First-principles data

* Al2CuAsSe2 (I-4m2): DFT-LDA elastic Debye temperature θD 317.5 K
* Na8Se3O (Pm-3m): DFT (PBEsol) elastic Debye temperature θD 264.1 K
* BaSr2Pb3Se6 (C2/m): PET-MAD-S 1.6 (machine-learned potential) elastic Debye temperature θD 219.2 K
* PtBa4 (P2/m): r2SCAN meta-GGA elastic Debye temperature θD 89.58 K
* Al3NP2 (Imm2): MACE-MPA-0 (machine-learned potential) elastic Debye temperature θD 594.8 K
* Sr3OS2 (P-3m1): DFT-LDA elastic Debye temperature θD 358.3 K
* LaLuO3 (P-6m2): SOGGA elastic Debye temperature θD 315.1 K
* Au2Pd3Zr (Cmmm): DFT (PBEsol) elastic Debye temperature θD 300.8 K
* Ga2Fe (Fm-3m): PET-OMat-S (machine-learned potential) (remark: not the ground state) elastic Debye temperature θD 182.0 K
* HgCd2Mg3Se6 (P3m1): DFT (PBEsol) elastic Debye temperature θD 190.4 K
* MgHgZn2Te4 (P-4m2): DFT (PBEsol) elastic Debye temperature θD 182.2 K
* NiPtZr2Ge2 (R3m): DFT (PBEsol) elastic Debye temperature θD 359.7 K